DFT results

| Crystal | System | Method | Remark | Passivation reaction energy (negative if exothermic) exchanging atoms with α-rhombohedral B and Si (Fermi level at mid-gap of GaN) [eV] |
|---|---|---|---|---|
| Si dangling bond with three N back-bonds where B replaces the Si, near the Si3N4/GaN interface on the polar faces | amorphous Si3N4 on GaN(000-1) (N face), interface no. 2, 5.1 Å from the interface into the Si3N4 | HISS | one site in one model; not checked against measurements | -1.43 |